Computed values

With PET-OMAD-S (machine-learned potential), we obtain for the (11-20) surface plane of SnHfGe2 in R3m (4.3 Å thick film) (remark: doubtful: the cells may differ in a second way, such as a distortion that only some of them made, so their differences needn't come from the stated change) a γ_surf of 0.56 J/m^2.
Calculations on the (11-20) surface of AlBAs2 in R3m (9.3 Å film) with revPBE+D3(BJ) (remark: doubtful: it includes the strain energy of another functional's geometry) yield a γ_surf of 0.96 J/m^2.
With DFT-PBEsol, we obtain for the (110) surface plane of zinc-blende BSb (3.7 Å thick film) a γ_surf of 1.10 J/m^2.
Calculations on the (11-20) surface plane of PtPd2Bi3 in R-3c (11.2 Å thick film) with PET-OMAD-S (machine-learned potential) yield a γ_surf of 0.66 J/m^2.
Calculations on the (001) surface plane of Na3HF2 in C2/m (6.3 Å thick film) with DFT (LDA) yield a γ_surf of 0.56 J/m^2.
Calculations on the (010) surface plane of ordered Cd0.25Hg0.25Zn0.5S in Cm (7.9 Å thick film) with DFT-PBE (remark: doubtful: it includes the strain energy of another functional's geometry) yield a γ_surf of 0.30 J/m^2.
Calculations on the (11-20) surface plane of GaBAsSb in R3m (5.8 Å thick film) with DFT-PBEsol yield a γ_surf of 0.85 J/m^2.
Calculations on the (001) surface plane of B27 FeB (7.9 Å thick film) with DFT-PBEsol yield a γ_surf of 3.30 J/m^2.
With PET-MAD-S 1.6 (machine-learned potential), we obtain for the (001) surface plane of GaCl2 in Pnna (14.2 Å thick film) a γ_surf of 0.07 J/m^2.
With RPBE, we obtain for the (100) surface plane of tetragonal SnP (9.5 Å thick film) a γ_surf of 0.46 J/m^2.
Calculations on the (100) surface plane of CeFeSi in P4/nmm (4.0 Å thick film) with DFT-PBEsol yield a γ_surf of 1.50 J/m^2.
With DFT-PBE, we obtain for the (11-20) surface plane of In3NPAs in P3m1 (4.0 Å thick film) (remark: doubtful: it includes the strain energy of another functional's geometry) a γ_surf of 0.31 J/m^2.
Calculations on the (100) surface plane of TiW2 in Fmmm (7.9 Å thick film) with SevenNet-l3i5 (machine-learned potential) yield a γ_surf of 3.79 J/m^2.
With DFT-PBE, we obtain for the (111) surface plane of Cs2SnI6 in Fm-3m (20.0 Å thick film) (remark: doubtful: it includes the strain energy of another functional's geometry) a γ_surf of 0.04 J/m^2.
With DFT-PBE, we obtain for the (111) surface of K2WCl6 in Fm-3m (17.3 Å film) a γ_surf of 0.06 J/m^2.
With DFT-r2SCAN, we obtain for the (10-10) surface plane of MgZn2-type YRe2 (9.4 Å thick film) (remark: doubtful: it includes the strain energy of another functional's geometry) a γ_surf of 2.09 J/m^2.